Formula, Space group, System, Theory, HSE06 hybrid-functional 3D percolation barrier for lithium vacancy hopping [eV]
rhombohedral Li20Al4H7F25, R3, "ion: Li, by: vacancy, directions: 3", "a search for hops corrected in HSE06 (with a learned potential, which alone relaxed some or all structures)", 0.13
cubic ordered Na0.125Li1.875O, F-43m, "ion: Li, by: vacancy, directions: 3", "a search for hops corrected in HSE06 (with a learned potential, which alone relaxed some or all structures)", 0.51
betaII-Li2MnSiO4, -, -, "a search for hops corrected in HSE06 (with a learned potential, which alone relaxed some or all structures)", 2.02